Calculated properties

## low-density non-crystalline InGaZnO<sub>4</sub> (mass density 5.24 g/cm³), Zn atom (bonded to 5 O at 1.99 to 2.29 Å), defect-free, quenched sample 5
HSE06 on r2SCAN geometries results
remark: such values missed their lab check; a learned potential made the glass
quadrupole coupling C_Q of ⁶⁷Zn: 18.1 MHz